| Crystal | Space group | System | Method | Remark | Computed energy gap [eV] |
|---|---|---|---|---|---|
| CaBe2N2 | I4/mcm | - | hybrid DFT (HSE06) | - | 3.68 |
| Zn2ZrO4 | Cc | - | DFT (r2SCAN) | - | 1.63 |
| AgP2 (silver diphosphide) | P21/c | - | GW (G0W0 from r2SCAN) | - | 1.15 |
| Ba2SmMgN3 | P21/m | - | DFT (r2SCAN) | 4f levels left out | 0.00 |
| GeTcO4 | P21/c | - | hybrid DFT (HSE06) | - | 2.81 |
| Ba6In4NHOF24 | P1 | start: r²SCAN | GW (G0W0 from r2SCAN) | - | 5.40 |
| Ca2La4Ni3N6 | I4mm | - | DFT (r2SCAN) | - | 0.07 |
| TiTa4Se6S2 | P63/mmc | - | r2SCAN+rVV10 | - | 0.00 |
| BiSbCl8 | P21/c | - | hybrid DFT (HSE06) | - | 2.70 |
| La2YCuO5 | P21/m | - | DFT (r2SCAN) | - | 3.13 |
| Zr2P4O11F6 | C2/m | - | hybrid DFT (HSE06) | - | 6.16 |
| TlMnO3 | Pnma | - | DFT (r2SCAN) | - | 0.00 |
| Rb2TlInO4 | I-4 | - | hybrid DFT (HSE06) | - | 2.34 |
| Co2Mo5N8 | P2/c | - | DFT (r2SCAN) | - | 0.00 |
| In2Ta2O5 | Pm | - | DFT (r2SCAN) | - | 0.00 |
| Cs3Au3Bi2 | Ibam | - | DFT (r2SCAN) | - | 1.37 |
| ScAsO4 (scandium arsenate) | I41md | - | DD-r2SCANH with spin-orbit coupling | - | 3.36 |
| Au3SeF | Pmma | - | r2SCAN+rVV10 | - | 0.98 |
| LuYMgSnO6 | Pc | - | DFT (r2SCAN) | - | 4.86 |
| HfZr2C | C2221 | - | DFT (r2SCAN) | - | 0.00 |
| ZnGa2S4 | Imma | - | hybrid DFT (HSE06) | - | 0.45 |
| HgZnAs4 | C2 | - | hybrid DFT (HSE06) | - | 0.99 |
| Co2O(PO4) | P4122 | - | DFT (r2SCAN) | - | 0.40 |
| SiAs2Se5 | P-1 | - | r2SCAN+rVV10 | - | 1.10 |